Simulation summary

* bare (110)-oriented NiAl surface, ordered monolayer of the thiol C18H38S (R-SH → RS* + ½ H2, R = octadecyl): r²SCAN+rVV10 on rev-vdW-DF2 geometries (remark: this kind of calculation missed its lab check) grafting density σ with the lower energy per molecule (tested at 3.46 and 4.33) 3.46 molecules/nm²
* uncovered (110) surface of TiO₂ with the rutile structure, ordered monolayer of the carboxylic acid C7HF5O2 (R-COOH → RCOO* + H*, R = pentafluorophenyl, H* on a surface anion): optB88-vdW on rev-vdW-DF2 geometries (remark: this kind of calculation missed its lab check; sensitive to the slab's thickness) grafting density σ with minimum energy per molecule (σ = 2.09, 2.61 or 3.49) 2.09 molecules/nm²
* uncovered (110) surface of SnO₂ with the rutile structure, ordered monolayer of the carboxylic acid C5H10O2 (R-COOH → RCOO* + H*, R = butyl, H* on a surface anion): rev-vdW-DF2 (remark: this kind of calculation missed its lab check; sensitive to the slab's thickness; at one density or more, not every molecule is bonded to the surface; at one density or more, protons moved, so the layer isn't quite the equation's product) grafting density σ with minimum energy per molecule (σ = 2.33, 3.11 or 4.66) 2.33 molecules/nm²